Simulation summary

formula	space group	theory	remark	mixing energy relative to NaScAs2O7 and NaScP2O7 in the C2 structure [meV/atom]
NaScAsPO7	P1, No. 1	r²SCANh	doubtful: it includes the strain energy of another functional's geometry	2.390